Computed values

compound & symmetry & system & theory & remark & result & experimental value \\
\hline
Al$_{7}$Co & P$\bar{1}$ & manganese replacing cobalt, 1 in 4 & PBE & - & DOS near E$_{F}$ (about ±0.4 eV) 0.475 states/eV per atom; spin polarisation in the vicinity of the Fermi level -8.86 %; total magnetization of the cell 2.735 μ_B; largest on-site spin moment 2.693 μ_B & - \\
PtNa$_{2}$O$_{2}$ & Immm & (010) face, 4.6 Å film & PBE & - & nearest-neighbor distance averaged over all atoms 2.142 Å; slab thickness between the outermost nuclei 2.360 Å; shortest interatomic distance d$_{min}$ 2.061 Å & - \\
fcc Al & - & (111) face, 9.2 Å film & EAM (force field) & - & γ$_{surf}$ 0.9 J m-2 & Al (Fm-3m): mean surface energy = 0.98 J/m² (crystal-vapor) \\
Bi$_{3}$SbSTe$_{5}$ & P1 & neutral interstitial oxygen atom, 30-atom cell & PBE+D3(BJ) & - & maximum change in position of a host atom 0.542 Å & - \\
RuSrO$_{3}$ & Cmcm & neutral ruthenium vacancy defect, 30-atom cell, from the pure elements & MACE-MPA-0 (machine-learned potential) & - & formation enthalpy 1.8 eV & - \\
AlNbTiC & P6$_{3}$mc & (11$\bar{2}$0) face, 4.6 Å film & PBE & - & DOS near E$_{F}$ (about ±0.2 eV) 0.710 states/eV per atom & - \\
ordered NaTa$_{0.5}$Nb$_{0.5}$O$_{3}$ & R3 & - & RPBE & doubtful: it includes the strain energy of another functional's geometry & E$_{f}$ -2.4 eV per atom & - \\
ordered CdSe$_{0.5}$S$_{0.5}$ & P$\bar{4}$m2 & - & PBE+D3 & - & shear modulus (VRH average) 15.11 GPa; E$_{VRH}$ 41.54 GPa; ΔE$_{mix}$ vs. F$\bar{4}$3m CdSe and F$\bar{4}$3m CdS 5.780 meV atom⁻¹; ν$_{VRH}$ 0.374; polycrystalline longitudinal sound velocity 3.821 km s⁻¹; transverse sound velocity v$_{t}$ of the polycrystalline aggregate 1.712 km s⁻¹ & - \\
ordered Cs$_{1.5}$K$_{0.5}$PdCl$_{4}$ & Fmmm & - & r²SCAN & - & calculated VBM–CBM gap 2.0 eV & - \\
ordered Sc$_{0.75}$In$_{0.125}$Al$_{0.125}$N & Pmmm & neutral scandium vacancy defect (site 1 of 3), 32-atom cell & revPBE & doubtful: the moment doesn't fit the electron count, so bands are partly filled on this k-mesh & total magnetization of the cell 1.649 μ_B; largest on-site spin moment 0.280 μ_B & - \\
Cd$_{3}$CaF$_{8}$ & Pm$\bar{3}$m & - & PBE & - & ω$_{max}$(Γ) of the simulation cell 377.6 1/cm; ΔE$_{mix}$ vs. Fm$\bar{3}$m CaF$_{2}$ and Fm$\bar{3}$m CdF$_{2}$ 0.952 meV atom⁻¹ & - \\
perovskite MgGeO$_{3}$ & Pnma & (001) face, 7.4 Å film & WC & doubtful: it includes the strain energy of another functional's geometry & γ$_{surf}$ 1.4 J m-2 & - \\
Ni$_{8}$CoFe$_{3}$ & P2/m & neutral nickel vacancy defect (site 5 of 5), 24-atom cell & r²SCAN & - & DOS near E$_{F}$ (about ±0.4 eV) 0.570 states/eV per atom; spin polarisation in the vicinity of the Fermi level -49.91 %; total magnetization of the cell 31.69 μ_B; largest on-site spin moment 3.061 μ_B & - \\
ZnBeSe$_{2}$ & P3m1 & - & PBE & - & lattice parameter along the a axis 3.849 Å; cell parameter along the c axis 6.374 Å & - \\
PtSnZr$_{2}$S$_{8}$ & C2/m & atomically thin sheet, 2 layers & LDA & - & electron affinity (EA) 5.5 eV & - \\
Nb2GaC MAX phase & P63/mmc & neutral C vacancy, 32-atom cell & PBE & - & average displacement of first-nearest-neighbor atoms away from the defect site -0.009 Å; maximum change in position of a host atom 0.031 Å & - \\